## wurtzite GaN in P6₃mc, calcium-scandium pair (Ca_Ga–Sc_Ga), charge 0, spin 1/2, about C1 symmetry, nucleus: Ca with 4 N at 2.19 to 2.25 Å, part of the defect, 2.25 Å from the atom with the most spin
DD-PBE0 on HSE06 geometries results
remark: the isotropic part lacks core polarization
isotropic ⁴³Ca hyperfine coupling a: -7.53 MHz
anisotropic ⁴³Ca hyperfine constant b (A∥ = a + 2b): -7.12 MHz